DFT results

## AgBiS in Pnma, orthorhombic
DFT (r2SCAN) results
formation energy: -0.1 eV per atom

## stannite-type CuZn2InSe4
the study of doping limits (r2SCAN, against HSE06's band edges) results
n-type doping limit below the conduction-band bottom: 0.17 eV
p-type doping limit above the valence-band top: 0.29 eV

## (103) LaCo2Ge2 surface in I4/mmm, tetragonal
DFT (r2SCAN) results
work function: 3.9 eV

## (001) HfPdCu2 surface in Pmmn, orthorhombic
DFT (r2SCAN) results
surface energy: 1.8 J/m²